- O vacancy with added H near the interface of orthorhombic Hf0.5Zr0.5O2(100) on amorphous SiO2, 0.3 Å beyond interface 1, inside orthorhombic Hf<sub>0.5</sub>Zr<sub>0.5</sub>O<sub>2</sub>: r²SCAN (remark: one site in one model; the passivant doesn't stay bonded at the defect; includes a wider rearrangement of the stack; its depth differs with its charge; the same calculation in HSE06 missed its lab check) E(+3/+1) − E<sub>v</sub>, orthorhombic Hf<sub>0.5</sub>Zr<sub>0.5</sub>O<sub>2</sub> 2.70 eV